Computed values

crystal & symmetry & case & method & result \\
\hline
Cd$_2$PbS$_2$Te & #156 & - & LDA & hole eff. mass (directional harmonic avg.) 0.270 m0 \\
Ag$_2$ScBO$_4$ & #82 & +3.6% shear strain between [100] and [001] & r²SCAN & static dielectric constant ε$_0$ 11 \\